{"formula": "monoclinic Ti3ZrO8", "sg": "Cm", "case": "under biaxial strain of -3% in the (100) plane", "xc": "DFT-PBE", "electron effective mass [m0]": 1.75}